DFT results

- beryllium oxide (11$\bar{2}$0)/MgPdF$_{6}$(0001) heterojunction: r2SCAN+rVV10 with HSE06 band edges valence-band offset (BeO minus MgPdF$_{6}$) 1.26 eV, conduction-band offset (BeO minus MgPdF$_{6}$) 6.62 eV
- RbLaO$_{2}$(10$\bar{1}$4)/aluminum arsenide (110) heterojunction: r2SCAN+rVV10 with HSE06 band edges valence-band offset (RbLaO$_{2}$ minus AlAs) -1.10 eV, conduction-band offset (RbLaO$_{2}$ minus AlAs) 1.67 eV
- tantalum oxynitride (100)/trigonal silica(10$\bar{1}$0) heterojunction: r2SCAN+rVV10 with HSE06 band edges valence-band offset (TaON minus SiO$_{2}$) 2.09 eV
- CZTSe(100)/Bi$_{2}$OS$_{2}$(001) heterojunction: r2SCAN+rVV10 with HSE06 band edges valence-band offset (Cu$_{2}$ZnSnSe$_{4}$ minus Bi$_{2}$OS$_{2}$) -0.0767 eV, conduction-band offset (Cu$_{2}$ZnSnSe$_{4}$ minus Bi$_{2}$OS$_{2}$) -0.253 eV